DFT results

crystal & space group & expt. & theory & static dielectric constant ε0 \\
\hline
tetragonal potassium uranate & No. 139 & - & r2SCAN+rVV10 & 11.4 \\
monoclinic VTaO₅ & No. 9 & - & r²SCAN & 71.0 \\
tetragonal SrLiN & No. 129 & - & r2SCAN+rVV10 & 32.4 \\
tetragonal barium metaniobate & No. 75 & BaNb2O6 (hexagonal): static permittivity = 42 (ceramic, microwave frequency) & r²SCAN & 158.7 \\
Zn3B7O13Cl & R3c & - & r2SCAN+rVV10 & 7.8 \\
rhombohedral BiKCs₂Cl₆ & No. 148 & - & r2SCAN+rVV10 & 8.0 \\
monoclinic LiNa₄IO₆ & No. 12 & - & r²SCAN & 7.2 \\
rhombohedral TaSr₃NaO₆ & No. 167 & - & r²SCAN & 16.3 \\